MgSnO2 [Pm] | rev-vdW-DF2 | average distance from the Mg site to its 4 nearest neighbors: 2.030 Å
Mg2Hg2Se3Te [Pm] | GGA-PBEsol | average distance from the Mg site to its 4 nearest neighbors: 2.631 Å
MgSnO3 [C2/m] | GGA-PBEsol | average distance from the Mg site to its 4 nearest neighbors: 1.963 Å
CdMg3Se2Te2 [Pm] | GGA-PBEsol | average distance from the Mg site to its 4 nearest neighbors: 2.688 Å
magnesium manganese telluride MgMnTe2 [Cm, no. 8] | GGA-PBEsol | average distance from the Mg site to its 4 nearest neighbors: 2.772 Å
ordered Mg0.375Zn0.625O [Pm, no. 6] | GGA-PBE | average distance from the Mg site to its 4 nearest neighbors: 1.987 Å
ordered MgS0.8Se0.2 [Cm, no. 8] | r²SCAN | average distance from the Mg site to its 4 nearest neighbors: 2.473 Å
Mg3GeO4 [Cm] | rVV10 | average distance from the Mg site to its 4 nearest neighbors: 2.116 Å
CdMg3O4 [Cm] | GGA-PBE | average distance from the Mg site to its 4 nearest neighbors: 2.013 Å
Mg4SSe2Te [Pm, no. 6] | GGA-PBE | average distance from the Mg site to its 4 nearest neighbors: 2.621 Å
magnesium zinc tin oxide MgZnSn2O6 [Cm, no. 8] | GGA-PBE | average distance from the Mg site to its 4 nearest neighbors: 2.001 Å
cadmium magnesium oxide CdMg2O3 [Cm, no. 8] | GGA-PBE | average distance from the Mg site to its 4 nearest neighbors: 2.020 Å